Computed values

With DFT-HSE06, we obtain for the point defect Au_Hf in monoclinic HfO2 (net magnetization 1 μB (q = -4), 0 μB (q = -5)) (remark: it has rearranged away from the named sites; one charge is never the lowest (negative U); an unsure charge correction; such barriers missed their lab check, and real ones can be far lower) a classical electron trapping barrier from configuration-coordinate potential energy curves, defect charge -4 before capture of 0.00 eV and an E_b (Marcus), electron capture, q = -4 of 0.01 eV.